Computed values

[r²SCAN] CuRh2Mg4 (space group R-3m): mean Bader charge (Mg) = 1.51 e, mean Bader charge (Rh) = -2.67 e, mean Bader charge (Cu) = -0.71 e
[r²SCAN+rVV10] C12H12Br2CdN2 (space group C2/c): mean Bader charge (N) = -1.33 e, mean Bader charge (H) = 0.07 e, mean Bader charge (Cd) = 1.15 e, mean Bader charge (C) = 0.16 e, mean Bader charge (Br) = -0.63 e
[r²SCAN] monoclinic CaSi2O5: mean Bader charge (Ca) = 1.62 e, mean Bader charge (Si) = 3.33 e, mean Bader charge (O) = -1.66 e
[r²SCAN] Sn3ZnPt4Y2 (space group P-4m2): mean Bader charge (Y) = 1.82 e, mean Bader charge (Pt) = -1.33 e, mean Bader charge (Zn) = 0.32 e, mean Bader charge (Sn) = 0.46 e